a fit to the RPA's screening (on r2SCAN's bands) predicts that monoclinic Sb(BF₄)F₄ (P2₁/c, #14) has a range-separation parameter of 1.45 Å⁻¹. a fit to the RPA's screening (on r2SCAN's bands) predicts that monoclinic BiAuO₂ (P2₁/m, #11) has a range-separation parameter of 1.31 Å⁻¹. a fit to the RPA's screening (on r2SCAN's bands) gives K2Si4O9 (P-1) a range-separation parameter of 1.35 Å⁻¹. a fit to the RPA's screening (on r2SCAN's bands) predicts that alpha-BiB₃O₆ has a range-separation parameter of 1.38 Å⁻¹. a fit to the RPA's screening (on r2SCAN's bands) predicts that cubic Cs₂PbBr₆ (Fm3̄m, #225) has a range-separation parameter of 1.16 Å⁻¹. a fit to the RPA's screening (on r2SCAN's bands) gives BaWTeO5F2 (P21/c) a range-separation parameter of 1.33 Å⁻¹.